| Crystal | Space group | Case | Functional | Result |
|---|---|---|---|---|
| Cu | No. 225 | Ti_Cu–S_Cu defect pair, 108-site supercell, pair separation 4.54 Å, lattice-site separation 4.37 Å, 2 common host neighbors | r2SCAN meta-GGA | relaxation volume change ΔV_rel on pairing 0.0 Å3; largest shift in position of any host atom 0.06 Å; q_Bader(Ti) 1.39 e; shortest Ti-Cu interatomic distance 2.55 Å; distance of the titanium atom from its nominal lattice position 0.03 Å; q_Bader(S) -0.75 e |
| Al | No. 225 | substitutional-interstitial Mn-H pair (Mn on the Al site), 108-site cell, d_pair = 3.35 Å, 2 host neighbors in common, CN(H–Al) = 4 | r2SCAN meta-GGA | relaxation volume change ΔV_rel on pairing -0.3 Å3; largest shift in position of any host atom 0.13 Å; q_Bader(Mn) -0.36 e; shortest Mn-Al interatomic distance 2.76 Å; distance of the manganese atom from its nominal lattice position 0.00 Å; q_Bader(H) -1.17 e |
| Ag | Fm-3m | In-Zn pair (In on Ag's site and Zn on Ag's site), 108-site supercell, 3.01 Å apart, on lattice sites 2.90 Å apart, sharing 4 host neighbours | r2SCAN meta-GGA | relaxation volume change ΔV_rel on pairing 1.3 Å3; largest shift in position of any host atom 0.03 Å; q_Bader(In) 0.43 e; shortest In-Ag interatomic distance 2.91 Å; distance of the indium atom from its nominal lattice position 0.00 Å; q_Bader(Zn) 0.30 e |
| CuAl₂ | No. 140 | substitutional-interstitial Ti-F pair (Ti on the Al site), θ phase structure, 96-site supercell, 3.23 Å apart, sharing no host neighbours, F beside 2 Al | r2SCAN meta-GGA | relaxation volume change ΔV_rel on pairing 0.8 Å3; largest shift in position of any host atom 0.42 Å; shortest Ti-Al interatomic distance 2.66 Å; distance of the titanium atom from its nominal lattice position 0.37 Å; shortest F-Al interatomic distance 1.77 Å |